Calculated properties

Crystal  Space group  Case  Functional  Remark  Result
Ba1 Br1 O1 Tl1  C2/m  -  DD-r2SCANH with spin-orbit coupling  -  excess of the least direct gap over the band gap by DD-r2SCANH 0.13 eV
Cu1 Pd1 Y2 (110)  Fm$\bar{3}$m  -  DFT-PBE  -  surface energy 1.0 J/m2
550 °C-annealed GaP with a GaAs content of 30% and beryllium doping of 10^19.22 cm⁻³ (growth conditions: 650 °C, anion share 0.57, 10^−1 bar hydrogen)  -  -  VASP (PBEsol with hybrid band edges)  -  log10 of the holes per cm³ 19.01; acceptor level 0.0335 eV; log10 of the solubility per cm³ 18.87; supersaturation 0.0805 eV
Cl6 K2 Si1  Fm$\bar{3}$m  -  r2SCAN+rVV10  -  density-of-states mass of the electrons 0.52 mₑ; electron mass in the lightest direction 0.53 mₑ; electron mass in the heaviest direction 0.53 mₑ; electrons' distance to the next band at their edge 3.03 eV; density-of-states mass of the holes 6.98 mₑ; hole mass in the lightest direction 1.82 mₑ
Ba1 Br4 Zn1  Pbcn  -  r2SCAN+rVV10  -  density 4.44 g/cm³; energy above competing phases 13 meV/atom; cohesive energy 3.41 eV/atom
Al1 Ru1 Y2 (210)  Fm$\bar{3}$m  -  DFT-r2SCAN  -  surface energy 1.2 J/m2
La1 Mg1 Si1  I4/mmm  -  DFT-r2SCAN  -  net moment 0.0 μB/atom
SmLu2Pd2  R-3  compare: mixture  PBEsol against the same mixture  -  energy in PBEsol above the mixture of its competing phases 53 meV per atom
threefold vacancy in HfO2 at Δμ(O) = −4.5 eV  -  -  Ours   (r2SCAN, Freysoldt)  Fermi level 2 eV below the conduction edge  formation energy 1.37 eV
L12 VIr$_3$  -  -  DFT-PBE  -  net moment 0.0 μB/atom
B1 H1 Sc1  R$\bar{3}$m  -  DFT-r2SCAN  -  density 3.34 g/cm³; energy above competing phases 56 meV/atom; cohesive energy 4.95 eV/atom; states at Fermi level 0.28 per eV per atom
γ-Ni$_{31}$Si$_{12}$  -  -  DFT-r2SCAN  -  net moment 0.0 μB/atom